With PET-OMat-S (machine-learned potential), we obtain for Sc2GeTe (P63/mmc) a formation energy of -1.05 eV/atom. Calculations on Mg2ScZrAu2Ag2 (P-4m2) with vdW-DF3-opt2 yield a formation energy of -0.49 eV/atom. With PBEsol, we obtain for LaRhAl4Si2 (P4/mmm) a formation energy of -0.66 eV/atom. Calculations on SnGe7C2 (I-4m2) with r2SCAN+D3(BJ) yield a formation energy of 0.54 eV/atom.